Simulation summary

r2SCAN+rVV10 gives InAsO4 in Cmcm a shear modulus of elasticity of 45 GPa and a Young's modulus of 115 GPa.

r2SCAN predicts that pyrochlore Lu2Ge2O7 in Fd-3m has a shear modulus of elasticity of 131 GPa and a Young's modulus of 329 GPa.

r2SCAN+U gives gallium titanium oxide (GaTi3O8) in P-1 a shear modulus of elasticity of 53 GPa and a Young's modulus of 143 GPa.

r2SCAN predicts that Sr2PbO4 in Pbam has a shear modulus of elasticity of 50 GPa and a Young's modulus of 128 GPa.

r2SCAN gives sodium nickel nitride (Na2NiN) in P-3m1 a shear modulus of elasticity of 29 GPa and a Young's modulus of 74 GPa.

When GeO2 (amorphous, glass) is measured, the Young's modulus is 43.3 GPa. When GeO2 (amorphous, vitreous) is measured, the shear modulus is 18.1 GPa (298 K). r2SCAN predicts that GeO2 in Ia-3 has a shear modulus of elasticity of 38 GPa and a Young's modulus of 80 GPa.

r2SCAN gives Rb2Ti2O5 in C2/m a shear modulus of elasticity of 34 GPa and a Young's modulus of 87 GPa.

r2SCAN gives SrSi4O9 in P321 a shear modulus of elasticity of 71 GPa and a Young's modulus of 179 GPa.